PBEsol gives EuFe2Si2 in I4/mmm (remark: doubtful) a D(E) averaged from about 0.4 eV below to about 0.4 eV above E<sub>F</sub> of 1.875 states/eV per atom, an electron spin polarization in an energy window around E<sub>F</sub> of 68.12 % and a highest spin magnetic moment among all atomic sites of 6.593 μ_B.
PBEsol gives a neutral C interstitial in Ba4Ag3Cu in Pmm2 (32-atom cell, from the pure elements) a ΔE<sub>f</sub> of 1.8 eV.
r2SCAN gives triclinic ordered Al<sub>1.5</sub>Ga<sub>0.5</sub>SSe<sub>2</sub> in P1, triclinic a crystallographic density D<sub>x</sub> of 3.626 g/cm3, a mean nearest-neighbor separation of 2.284 angstrom, a cell length a of 6.626 angstrom, a b-axis length of 6.627 angstrom, a lattice constant c of 6.757 angstrom and an avg. distance from Ga to its 4 NNs of 2.391 angstrom.
PBEsol predicts that a (010)-oriented surface of monoclinic Cs<sub>2</sub>TiF<sub>4</sub>Cl<sub>2</sub> in C2/m, monoclinic (10.3 Å film) has a calculated band-gap energy of 3.2 eV.
HSE06 predicts that a (11-20)-oriented surface of trigonal ordered Cd<sub>0.75</sub>Hg<sub>0.25</sub>Te in P3m1, trigonal (6.9 Å film) has an E<sub>surf</sub> of 0.2 J/m².
r2SCAN gives a (010)-oriented surface of monoclinic V<sub>9</sub>W in P2<sub>1</sub>/m, monoclinic (8.4 Å film) a D(E) averaged from about 0.2 eV below to about 0.2 eV above E<sub>F</sub> of 1.364 states/eV per atom.
r2SCAN gives Co substituting for Pd (site 1 of 4) in Pd9Au2Zn in P4/mmm (1 in 18) a D(E) averaged from about 0.4 eV below to about 0.4 eV above E<sub>F</sub> of 0.911 states/eV per atom, an electron spin polarization in an energy window around E<sub>F</sub> of -12.64 %, a net magnetic moment of the simulation cell (spin only) of 4.189 μ_B and a highest spin magnetic moment among all atomic sites of 2.313 μ_B.
optPBE-vdW predicts that the (110) surface of TaAu5 in C2/m (11.1 Å film) (remark: doubtful: it includes the strain energy of another functional's geometry) has an E<sub>surf</sub> of 1.2 J/m².
PBEsol gives a (100)-oriented surface of orthorhombic ZrMoGe in Pnma, orthorhombic (10.5 Å film) a D(E) averaged from about 0.2 eV below to about 0.2 eV above E<sub>F</sub> of 0.667 states/eV per atom.
PBEsol predicts that a (10-11)-oriented surface of hexagonal TaPd<sub>3</sub> in P6<sub>3</sub>/mmc, hexagonal (13.2 Å film) has a work function Φ of 4.3 eV.
PBEsol predicts that tetragonal Sc<sub>2</sub>GaSn<sub>3</sub> in I4<sub>1</sub>/amd, tetragonal has a D(E) averaged from about 0.4 eV below to about 0.4 eV above E<sub>F</sub> of 0.484 states/eV per atom, a G<sub>Hill</sub> of 47.88 GPa, a VRH-averaged elastic modulus E of 118.1 GPa, an elastic tensor component C<sub>11</sub> of 129.9 GPa, an elastic tensor component C<sub>12</sub> of 72.96 GPa and an elastic tensor component C<sub>13</sub> of 33.98 GPa.
r2SCAN predicts that Cu-site Au in tetragonal CuO in P4<sub>2</sub>/mmc, tetragonal (1 in 16) has a D(E) averaged from about 0.4 eV below to about 0.4 eV above E<sub>F</sub> of 0.556 states/eV per atom.
BEEF-vdW gives a neutral Ga vacancy (site 1 of 3) in Sr2Zn3Ga4Si in P-4m2 (30-atom cell) a D(E) averaged from about 0.4 eV below to about 0.4 eV above E<sub>F</sub> of 0.359 states/eV per atom.
MACE-MPA-0 (machine-learned potential) predicts that the (010) surface of Cs2Li3Br5 in C2/m (6.5 Å film) has an E<sub>surf</sub> of 0.2 J/m².
PBEsol gives tetragonal LaRh<sub>2</sub>P<sub>2</sub> in P4/nmm, tetragonal a D(E) averaged from about 0.2 eV below to about 0.2 eV above E<sub>F</sub> of 0.545 states/eV per atom.
r²SCAN+rVV10 predicts that trigonal SrRuFeO<sub>6</sub> in P312, trigonal has a highest spin magnetic moment among all atomic sites of 2.487 μ_B.
MACE-MPA-0 (machine-learned potential) predicts that a neutral Y vacancy in Y2HfPt3Si4 in P-4m2 (30-atom cell, from the pure elements) has a ΔE<sub>f</sub> of 3.8 eV.
r2SCAN gives Ba2Mg4In3Ga in C222 a D(E) averaged from about 0.4 eV below to about 0.4 eV above E<sub>F</sub> of 0.590 states/eV per atom.
optPBE-vdW gives a (010)-oriented surface of monoclinic NbRh in P2<sub>1</sub>/m, monoclinic (13.6 Å film) (remark: doubtful: it includes the strain energy of another functional's geometry) an E<sub>surf</sub> of 2.4 J/m².
HSE06 predicts that Ba substituting for K (site 2 of 2) in K2Li4AsSb in Pmm2 (1 in 8) (remark: doubtful: the moment doesn't fit the electron count, so bands are partly filled on this k-mesh) has a calculated largest energy gap near the Fermi level of 0.933 eV, a calculated HOMO-LUMO gap of 0.000 eV, a net magnetic moment of the simulation cell (spin only) of 0.750 μ_B and a highest spin magnetic moment among all atomic sites of 0.142 μ_B.
r2SCAN gives Se substituting for S in Ag2Cu2TiS4 in I-42m (1 in 16) a cell length a of 5.538 angstrom, a lattice constant c of 11.74 angstrom, a doped-site bond distance d<sub>avg</sub>, averaged over the 5 nearest neighbours of 2.540 angstrom and a per-atom volume change ΔV/V<sub>0</sub> of 0.759 %.
LMBJ gives As-site Ti (6-fold site) in monoclinic As<sub>2</sub>Se<sub>3</sub> in C2/m, monoclinic (8.33% Ti) (remark: doubtful: a missing or small moment may come from starting with too little spin, or none) a calculated HOMO-LUMO gap of 0.000 eV.
r2SCAN gives Hf4Ta3C7 in C2/m a V/N of 12 Å3/atom.
HISS predicts that Ti-site Fe (site 2 of 2) in triclinic Zr<sub>4</sub>Ti<sub>3</sub>N<sub>7</sub> in P-1, triclinic (1 in 6) has a highest spin magnetic moment among all atomic sites of 3.514 μ_B.
r2SCAN gives Mn substituting for Cu in CuSbSe in P213 (12.5% Mn) a D(E) averaged from about 0.4 eV below to about 0.4 eV above E<sub>F</sub> of 0.438 states/eV per atom, an electron spin polarization in an energy window around E<sub>F</sub> of -12.00 %, a net magnetic moment of the simulation cell (spin only) of 2.705 μ_B and a highest spin magnetic moment among all atomic sites of 3.634 μ_B.
MS0 gives neutral interstitial Al in monoclinic InGa<sub>5</sub>AlSb<sub>7</sub> in Cm, monoclinic (28-atom cell, from the pure elements) (remark: doubtful: it includes the strain energy of another functional's geometry) a ΔE<sub>f</sub> of 2.1 eV.
WC gives the (001) surface of Ta3Zn2N in P4132 (6.9 Å film) a work function Φ of 4.1 eV.
HSE06 gives a (11-20)-oriented surface of hexagonal NbAuAl in P-6m2, hexagonal (13.1 Å film) (remark: doubtful: it includes the strain energy of another functional's geometry) an E<sub>surf</sub> of 1.8 J/m².
HSE06 predicts that tetragonal LaYMg<sub>5</sub>Cd in P4/mmm, tetragonal has an elastic tensor component C<sub>33</sub> of 60.98 GPa, an elastic tensor component C<sub>44</sub> of 38.68 GPa, a max. Γ phonon freq. (computed cell) of 241.0 1/cm, a ΔE<sub>mix</sub> vs. P4/mmm LaYCd<sub>6</sub> and P4/mmm LaYMg<sub>6</sub> of 7.206 meV per atom, a polycrystalline Poisson's ratio ν (Hill average) of 0.235 and a v<sub>L</sub> (polycrystal) of 4.482 km/s.
HSE06 predicts that the (110) surface of TaPtZn2 in P4mm (4.0 Å film) (remark: doubtful) has a D(E) averaged from about 0.2 eV below to about 0.2 eV above E<sub>F</sub> of 0.541 states/eV per atom.
PBEsol gives neutral interstitial O in tetragonal BaVO<sub>2</sub>H in P4/mmm, tetragonal (30-atom cell) a D(E) averaged from about 0.4 eV below to about 0.4 eV above E<sub>F</sub> of 0.431 states/eV per atom, an electron spin polarization in an energy window around E<sub>F</sub> of 50.18 %, a net magnetic moment of the simulation cell (spin only) of 11.15 μ_B and a highest spin magnetic moment among all atomic sites of 1.496 μ_B.
r²SCAN+rVV10 predicts that Si-site Re in tetragonal Ba<sub>3</sub>SiO<sub>5</sub> in I4/mcm, tetragonal (1 in 4) has a substitutional energy of 7.0 eV.